- hexagonal InSc2N in P63/mmc, No. 194: vdW-DF2 (remark: doubtful: it includes the strain energy of another functional's geometry) energy of formation -1.1 eV/atom
- trigonal InScN2 in P3m1, No. 156, -4.5% strain along [1-100], no Poisson relaxation: AM05 theoretical band gap 1.5 eV
- Mo3TaSe6Te2 in P2/m: r²SCAN+rVV10 volume 22 Å³/atom
- MgCd2HgS4 in Pm, +2.4% uniaxial strain along [001], other dimensions held: GGA-PBEsol energy relative to the unstrained cell 3.520 meV/atom, uniaxial stress, positive in tension 1.923 GPa
- SrO3 in Aea2: r²SCAN+D4 theoretical smallest direct gap 2.890 eV
- tetragonal AlGaPSb in P-4m2, No. 115, external pressure of 6 GPa: GGA-PBEsol volume 23 Å³/atom
- hexagonal GaTiPt in P63/mmc, No. 194: rev-vdW-DF2 (remark: doubtful: it includes the strain energy of another functional's geometry) energy of formation -0.5 eV/atom
- hexagonal AlScB4 in P6/mmm, No. 191, superlattice with a 1 + 1 repeat: PET-OMat-S (machine-learned potential) energy of formation -0.5 eV/atom
- cubic SnFeMnNb in F-43m, No. 216: DFT-LDA bulk modulus 237 GPa
- antiperovskite InSc3N in Pm-3m, No. 221: GGA-PBEsol lowest optical phonon at the zone centre (negative if imaginary) 153.4 cm⁻¹
- monoclinic ZnMg5Se6 in Cm, No. 8: GGA-PBEsol energy of formation -1.1 eV/atom
- Sc2VZnN in P4/mmm: HSE06 hybrid DFT density of states within about 0.2 eV of the Fermi level 0.233 states/eV per atom, spin polarisation near the Fermi level -17.05 %, largest spin moment on one atom 1.699 μB
- tetragonal Ga2CuPdCa in I-4m2, No. 119: SCAN density of states within about 0.2 eV of the Fermi level 0.415 states/eV per atom
- Zr2WRh in P4/mmm: HSE06 hybrid DFT (remark: without LO-TO splitting) top optical phonon 239 cm-1
- Ga3AsSb2 in P-4m2: OFR2 energy of formation -0.2 eV/atom
- rhombohedral Ga6Si5 in R-3c, No. 167: GGA-PBEsol volume 19 Å³/atom
- cubic GaCdCaSr in F-43m, No. 216: r2SCAN meta-GGA density of states within about 0.2 eV of the Fermi level 0.566 states/eV per atom, mean Fermi velocity 6.708 10⁵ m/s, Drude plasma energy (mean over directions) 5.053 eV, resistivity times mean free path, ρλ (mean over directions) 14.86 10⁻¹⁶ Ω m²
- SrRhCl6 in R-3m: SevenNet-l3i5 (machine-learned potential) (remark: doubtful: it relaxed to a cell whose proportions differ from the given one's by over 8%) energy of formation -1.2 eV/atom
- rhombohedral Cd5Mg3S8 in R3m, No. 160: HSE06 hybrid DFT theoretical smallest direct gap 2.656 eV
- CdGa2O4 in P-42m: AFQMC cohesive energy 4.345 eV/atom
- rhombohedral ZnMgSe2 in R-3m, No. 166: HISS elastic constant C33 143.0 GPa, elastic constant C44 26.72 GPa, Poisson's ratio (Hill average) 0.333, longitudinal speed of sound in a polycrystal 4.640 km/s, transverse speed of sound in a polycrystal 2.324 km/s, elastic Debye temperature 288.1 K
- monoclinic TiHf3O8 in C2/m, No. 12: GW (G0W0 from r²SCAN) theoretical band gap 4.3 eV
- tetragonal BaCsSb in P4/nmm, No. 129: PET-OMat-S+D3(BJ) (machine-learned potential) bulk modulus 13 GPa
- trigonal rubidium hafnium chloride (Rb2HfCl6) in P-3m1, No. 164, cell parameters taken from Rb2TiCl6: r2SCAN meta-GGA (remark: without LO-TO splitting) top optical phonon 342 cm-1